| Formula | Symmetry | Theory | ΔE to next VB (same spin) [eV] |
|---|---|---|---|
| Cl₆NaRbTc | P3̄1c | r²SCAN+rVV10 | 0.00 |